DFT results

We ran r2SCAN+U on TaMo2O6 (space group P42nm) and found that its largest atom-resolved magnetic moment is 1.69 μB, its magnetization is 0.00 T and its energy of the lowest non-ferromagnetic order relative to the ferromagnetic state is -7 meV per magnetic atom.

When Sc₂VTe₄ (space group Cm) is calculated with r2SCAN+rVV10, the largest atom-resolved magnetic moment is 2.46 μB, the magnetization is 0.00 T and the energy of the lowest non-ferromagnetic order relative to the ferromagnetic state is -25 meV per magnetic atom.

We ran r²SCAN on MnHfO3 (space group R3c) and found that its largest atom-resolved magnetic moment is 4.09 μB, its magnetization is 0.00 T and its energy of the lowest non-ferromagnetic order relative to the ferromagnetic state is -42 meV per magnetic atom.

When Ba₁₂Cr₁₀B₂O₃₁ (space group C2) is calculated with r2SCAN+U, the largest atom-resolved magnetic moment is 2.34 μB, the magnetization is 0.00 T and the energy of the lowest non-ferromagnetic order relative to the ferromagnetic state is -67 meV per magnetic atom.

When AgMnO2 (space group C2/m) is calculated with r2SCAN+U, the largest atom-resolved magnetic moment is 3.35 μB, the magnetization is 0.00 T and the energy of the lowest non-ferromagnetic order relative to the ferromagnetic state is -30.9 meV per magnetic atom.

We ran r²SCAN on GaOs₂O₆ (space group P2₁/c) (remark: the magnetic order is undecided) and found that its largest atom-resolved magnetic moment is 0.39 μB, its magnetization is 0.00 T, its absolute DOS spin polarization at E_F is 0.0 % and its energy of the lowest non-ferromagnetic order relative to the ferromagnetic state is -3.3 meV per magnetic atom.

We ran PBE on CuBrCl₈ (space group P1̄) and found that its largest atom-resolved magnetic moment is 0.63 μB, its magnetization is 0.00 T and its energy of the lowest non-ferromagnetic order relative to the ferromagnetic state is -11 meV per magnetic atom.

When GdRuAl4 (space group Cmcm) is calculated with r²SCAN, the largest atom-resolved magnetic moment is 7.13 μB, the magnetization is 0.00 T, the absolute DOS spin polarization at E_F is 0.0 % and the energy of the lowest non-ferromagnetic order relative to the ferromagnetic state is -19 meV per magnetic atom.